Formula, Symmetry, Case, Functional, Result
PdNiGe, P4/nmm, +1% uniaxial strain along [001], SevenNet-l3i5 (machine-learned potential), volume 13.9 Å³ per atom
Sc2GaN3, I4/mmm, "+2% equibiaxial strain in (001), other strain components zero", GGA-PBEsol, calculated band gap 0.41 eV